Calculated properties

compound	space group	case	method	remark	result
cotunnite (PbCl2)	Pnma	(110) surface, 7.2 Å film	PBEsol	-	valence band maximum below the vacuum level 6.5 eV
intermetallic NiCu₃	P4/mmm	-	WC	-	average DOS within approximately ±0.4 eV of the Fermi level 0.766 states/eV per atom
Re₂Mo₂S₅Te₃	Pm	-	LDA	-	average DOS within approximately ±0.4 eV of the Fermi level 0.427 states/eV per atom
AuTa₄C₂As	P-6m2	Si(As) center, 1/4 substitution	r²SCAN	-	a 3.245 Å; c lattice constant 12.66 Å; average distance from the dopant site to its 6 nearest neighbors 2.627 Å; relative change in mean atomic volume -0.364 %
Na2ZrCl6	R-3	sheet, 1 layer	HSE06+D3(BJ)	-	electron effective mass 2.46 m0
Rb₄AuBr₃ (rubidium gold bromide)	Cmmm	Brᵢ× center, 32 atoms per supercell	HSE06	-	calculated widest DOS gap near the Fermi level EF 1.961 eV; calculated HOMO-LUMO gap 1.198 eV; total magnetization of the cell 1 μB; max. atomic spin moment ms 0.174 μB
MoVTe₄ (molybdenum vanadium telluride)	Cm	nanosheet, 1 ML	r²SCAN+D3(BJ)	doubtful	average DOS within approximately ±0.2 eV of the Fermi level 0.413 states/eV per atom
RbNa₄I₅ (rubidium sodium iodide)	C2/m	-	HSE03	-	calculated min. direct gap 4.321 eV
KCs₃H₄S₂Se₂	P1	-	r²SCAN+D3(BJ)	-	calculated bandgap 3.3 eV
intermetallic Sr₂Pb (001)	Pnma	15.1-Å-thick slab	r²SCAN	-	valence band maximum below the vacuum level 2.6 eV
BaMgF₄ (barium magnesium fluoride)	Cmc2₁	(010) facet, 7.3-Å-thick slab	HSE06	-	valence band maximum below the vacuum level 9.6 eV
intermetallic YPd₃Ga₄	P4/mmm	-	PBEsol	-	average DOS within approximately ±0.4 eV of the Fermi level 0.475 states/eV per atom
intermetallic TaPtCuZn	F-43m	Mn(Pt) center, 1/8 substitution	r²SCAN	-	average DOS within approximately ±0.4 eV of the Fermi level 0.478 states/eV per atom
Sc₄S₅Se (010)	C2/m	5.5-Å-thick slab	HSE06	-	calculated bandgap 1.5 eV
CuAgGeSe₃ (010)	Cc	6.0-Å-thick slab	HISS	-	valence band maximum below the vacuum level 6.0 eV
intermetallic Y₂CoIr₂Rh	C2/m	-	MACE-MPA-0 (machine-learned potential)	-	bulk modulus 156 GPa